r²SCAN gives NaB6 [Pm-3m, No. 221] a magnetic moment of 0.00 Bohr magnetons per atom.